Simulation summary

Ti2O3 (space group C2/c) | r²SCAN+U | net magnetization: 0.0 Bohr magnetons per atom
SrMn2GaAsO3 (space group I4mm) | DFT-r2SCAN | ΔEf: -1.7 eV atom⁻¹
La6O8(O2) (space group C2/m) | DFT-r2SCAN | average volume per atom: 16 A^3/atom
MnGa (space group P213) | a learned potential, on a structure that the potential relaxed and DFT didn't | volume after relaxation with a machine-learning interatomic potential instead of DFT: 14.35 A^3/atom | energy of formation ΔEf from a machine-learned interatomic potential at the geometry optimized with that potential rather than DFT: -0.113 eV atom⁻¹ | machine-learned force field energy above the hull of competing phases (MLFF-optimised geometry, not optimised by DFT): 91 meV per atom
monoclinic ScZr3Fe3RuSn4 (space group No. 6), double counting: fixed, bands: r2scan, kelvin: 600 | r²SCAN+DMFT at 600 K with a fixed double counting | DMFT magnetic-ion character of the band-edge states (lesser of the two edge values, 0 if there is no gap or a broad band defines it): 0.00 %
cubic ordered ScGa0.5Al0.5 (space group No. 225) | DFT-PBEsol | modulus of rigidity: 39 GPa | E: 101 GPa
monoclinic Mo2Te3 (space group No. 15) | r²SCAN+rVV10 | ρ_calc: 6.82 g/cm³ | signed distance to the hull of all other phases (positive above): 55 meV per atom | cohesive energy: 4.14 eV atom⁻¹ | DOS at the Fermi level: 0.30 per eV per atom
wurtz-kesterite Cu2ZnGeS4 | DFT-r2SCAN | modulus of rigidity: 37 GPa | E: 97 GPa